Crystal, Symmetry, System, Theory, Remark, Result
intermetallic ScHf2Zn9, -, "(100)-oriented slab, about 8 Å thick (on the ordered crystal's own axes), with Hg for the outermost Zn", HSE06, -, density of states within about 0.2 eV of the Fermi level 0.556 states/eV per atom
intermetallic W8Mo, I4/mmm, "(1 1 0) surface plane, 13.4 Å film", GGA-PBEsol, -, density of states within about 0.2 eV of the Fermi level 0.661 states/eV per atom
Ta2CN, Cmc21, "(110) surface, 4.1 Å film", mBEEF, -, density of states within about 0.2 eV of the Fermi level 0.656 states/eV per atom
intermetallic Ti5Ru4Pd, P4/mmm, "(1 1 0) surface plane, 8.7 Å film", EV93, -, density of states within about 0.2 eV of the Fermi level 0.721 states/eV per atom
intermetallic Ca5Ag4Zn, -, "(101)-oriented slab, about 7 Å thick ({510} on the underlying cubic axes)", r²SCAN, -, density of states within about 0.2 eV of the Fermi level 0.601 states/eV per atom
Cs2HgBr, Cmcm, -, HSE06, -, density of states within about 0.2 eV of the Fermi level 0.428 states/eV per atom
Zr2SSeTe2, Pm, "nanosheet, 2 layers", LDA, -, density of states within about 0.2 eV of the Fermi level 0.196 states/eV per atom
intermetallic YScPd4Sn2, R-3m, "(11-20) surface plane, 4.6 Å film", LDA, doubtful, density of states within about 0.2 eV of the Fermi level 0.421 states/eV per atom
intermetallic Ag5Cu, Amm2, "(0 1 0) surface plane, 8.4 Å film", GGA-PBEsol, -, density of states within about 0.2 eV of the Fermi level 0.328 states/eV per atom
intermetallic Pt2Sn3, R-3c, "(10-11) surface plane, 11.1 Å film", r²SCAN+SOC, doubtful, density of states within about 0.2 eV of the Fermi level 0.509 states/eV per atom
intermetallic TaNiCu, P-6m2, -, LDA, -, density of states within about 0.2 eV of the Fermi level 0.691 states/eV per atom; mean Fermi velocity 4.492 10⁵ m/s
intermetallic ZrTiCu, -, "(110)-oriented slab, about 9 Å thick, with Li for the outermost Cu", r²SCAN, -, density of states within about 0.2 eV of the Fermi level 0.795 states/eV per atom; spin polarisation near the Fermi level -3.97 %; largest spin moment on one atom 1.151 μB
intermetallic Ir2Cu3, R-3m, "(10-11) surface plane, 6.9 Å film", r²SCAN, -, density of states within about 0.2 eV of the Fermi level 0.662 states/eV per atom
intermetallic Sc3Ir2Sn, P4/mmm, "(1 0 1) surface plane, 9.0 Å film", HSE06, -, density of states within about 0.2 eV of the Fermi level 0.328 states/eV per atom
intermetallic Ti5Ru3, P4/mmm, "(1 1 0) surface plane, 6.5 Å film", HSE06, -, density of states within about 0.2 eV of the Fermi level 0.521 states/eV per atom
Ta2WB2, P4/mbm, -, AM05, -, density of states within about 0.2 eV of the Fermi level 0.225 states/eV per atom
SrCaAg2, P4/mmm, "(110) surface, 8.0 Å film", r²SCAN+D3(BJ)-ATM, doubtful, density of states within about 0.2 eV of the Fermi level 0.804 states/eV per atom
intermetallic AgCuNiSn, Ama2, "(0 1 0) surface plane, 8.9 Å film", HSEsol, doubtful, density of states within about 0.2 eV of the Fermi level 0.341 states/eV per atom
WAs (tungsten arsenide), I41md, "(1 1 0) surface plane, 5.9 Å film", r²SCAN+rVV10, -, density of states within about 0.2 eV of the Fermi level 0.533 states/eV per atom
intermetallic V2CoPd, P4/mmm, -, r²SCAN, -, density of states within about 0.2 eV of the Fermi level 1.008 states/eV per atom; mean Fermi velocity 3.423 10⁵ m/s
Pt5PdGe2Si, Amm2, -, r²SCAN-L, "doubtful: the k-mesh, or the interpolation on it, may be too coarse", density of states within about 0.2 eV of the Fermi level 0.254 states/eV per atom
intermetallic TiV3, Cmcm, -, GGA-PBEsol, -, density of states within about 0.2 eV of the Fermi level 1.693 states/eV per atom
HfZr3NbN5, I4mm, "(110) surface, 9.0 Å film", r²SCAN+D3(BJ), "doubtful: the cells may differ in a second way, such as a distortion that only some of them made, so their differences needn't come from the stated change", density of states within about 0.2 eV of the Fermi level 0.251 states/eV per atom
NbIr, P4/mmm, "(101) surface, 9.1 Å film", GGA-PBEsol, "doubtful: the cells may differ in a second way, such as a distortion that only some of them made, so their differences needn't come from the stated change", density of states within about 0.2 eV of the Fermi level 0.880 states/eV per atom